- Fe$_7$Zr$_6$ (R-3m, #166): EAM (force field) (remark: without LO-TO splitting) maximum zone-center phonon frequency (no LO-TO splitting) 331 1/cm
- YSi$_3$ (I4/mmm, #139), $\mathrm{Hf_{Y}}$ (site 1 of 2), 25% Hf doping: DFT-r2SCAN DOS within ~0.4 eV of E$_F$ 0.387 states/eV per atom
- MgRb$_2$Cl$_2$Br$_2$(100) (I4/mmm, #139), t$_{film}$ = 12.5 Å: HSEsol calculated band-gap energy 4.84 eV
- Cu$_4$NiCo(11-20) (R-3m, #166), t$_{film}$ = 5.7 Å: DFT-PBEsol magnetization M 0.29 μB/atom
- Hf$_4$CN$_3$ (C2/m, #12), $\mathrm{V_{Hf}}^{0}$ (site 4 of 4), supercell of 48 atoms: DFT-r2SCAN DOS within ~0.4 eV of E$_F$ 0.225 states/eV per atom
- Y4SnTe4 (C2/m), Cd substituting for Y (next to 1 Sn and 5 Te), 12.5% Cd: DFT-PBEsol DOS within ~0.4 eV of E$_F$ 0.259 states/eV per atom
- Cu$_5$RuTi$_6$(010) (Cmm2, #35), t$_{film}$ = 19.6 Å: DFT (LDA) calculated band-gap energy 0.00 eV
- Nb3W2Mo2 (R-3m), (10-11) surface, 7.7 Å film: optPBE-vdW calculated band-gap energy 0.00 eV
- Cu$_4$Au$_3$Rh (C2/m, #12): PET-MAD-S 1.6 (machine-learned potential) bulk modulus K 148 GPa
- Sr2HgP2 (Cmc21), Na substituting for Sr (5-fold site), 25% Na: DFT-r2SCAN (remark: doubtful) lattice parameter b 16.72 Å
- ordered Ge$_{0.75}$Si$_{0.25}$ (P2$_1$/m, #11), $\mathrm{V_{Si}}^{0}$, 32-atom supercell, +2% in-plane biaxial strain, (001)-oriented (hexagonal parent {10-10}): DFT-r2SCAN calculated occupied-unoccupied gap 0.000 eV
- disilicon carbide (Cm, #8), $\mathrm{N_{C}}$ (site 1 of 4), 1 of 12 replaced: DFT-PBEsol substitution energy E$_{sub}$ 0.36 eV
- Bi$_2$UO$_6$(11-20) (P-3m1, #164), t$_{film}$ = 5.8 Å: HISS calculated band-gap energy 3.94 eV
- MoNi9Ga2 (P4/mmm), neutral Ga-on-Mo antisite, 48-atom cell, from the pure elements: DFT-HSE06 (remark: doubtful: it includes the strain energy of another functional's geometry) formation energy E$_f$ -1.48 eV
- In$_2$Al$_2$NPAs$_2$ (Pmm2, #25): GAM ΔE$_f$ 0.19 eV/atom
- Ta6Mo5Co (Immm): PET-OMat-S (machine-learned potential) bulk modulus K 219 GPa
- Pb4SnSe2Te3 (Imm2), (100) surface, 8.9 Å film: r2SCAN+rVV10 conduction band minimum below the vacuum level 3.77 eV
- BiSnSbTe$_4$ (P2/m, #10), free-standing 2D crystal, 1-layer slab: rVV10 energy of cleavage 0.42 J m⁻²
- CdKRbSi (Amm2, #38): DFT-HSE06 calculated band-gap energy 0.49 eV
- InLiSi$_2$O$_6$ pyroxene(001), t$_{film}$ = 5.1 Å: vdW-DF-C09 calculated direct gap E$_g$,dir 1.139 eV
- CuMgKS$_2$ (P2/c, #13), $\mathrm{V_{Cu}}^{0}$, supercell of 40 atoms: DFT (LDA) M$_{tot}$ per cell 1 μ_B, largest local magnetic moment (spin contribution) 0.406 μ_B
- LaAu2 (Imma), (110) surface, 9.8 Å film: DFT-HSE06 calculated band-gap energy 0.00 eV
- InAlRhIrFe$_2$Hf$_2$ (I2$_1$2$_1$2$_1$, #24): DFT-r2SCAN DOS within ~0.4 eV of E$_F$ 0.228 states/eV per atom, excess enthalpy over a mechanical mixture of P-4m2 Hf$_2$Fe$_2$IrRhAl$_2$ and P-4m2 Hf$_2$Fe$_2$IrRhIn$_2$ 4.237 meV atom⁻¹
- Sn$_7$Y$_3$(100) (Cmmm, #65), t$_{film}$ = 8.7 Å: MS0 electron work function 3.89 eV
- A15 Mo3Sn (Pm-3n), Ir substituting for Sn, 1 in 8: DFT-r2SCAN substitution energy E$_{sub}$ -0.41 eV
- Pt$_2$SnO$_6$ (C2/m, #12), free-standing 2D crystal, 2 layers thick: HISS+SOC calculated band-gap energy 4.39 eV
- TaTi$_2$(10-11) (P6/mmm, #191), t$_{film}$ = 9.1 Å: DFT-HSE06 calculated band-gap energy 0.00 eV
- AgAlO2 (P63/mmc), Pd substituting for Al, 1 in 8: DFT-PBEsol (remark: doubtful) M$_{tot}$ per cell 0.125 μ_B, largest local magnetic moment (spin contribution) 0.067 μ_B
- Sc2AuAg3 (P4mm), Cd substituting for Ag (next to 5 Ag and 5 Sc), 1 in 12: DFT-PBEsol substitution energy E$_{sub}$ 0.06 eV
- ordered Hf$_{0.5}$Ti$_{0.5}$N (P6$_3$/mmc, #194), $\mathrm{Hf_{Ti}}^{0}$, supercell of 32 atoms: DFT-r2SCAN average outward movement of the atoms coordinating the defect site 0.021 Å, maximum host-atom displacement 0.028 Å
- Nb8Sn3AuC4 (Imm2): DFT-r2SCAN DOS within ~0.4 eV of E$_F$ 0.484 states/eV per atom
- L12-ordered Pt$_3$Co, $\mathrm{Au_{Pt}}$, 1 of 24 replaced: DFT-PBEsol (remark: doubtful) M$_{tot}$ per cell 21.78 μ_B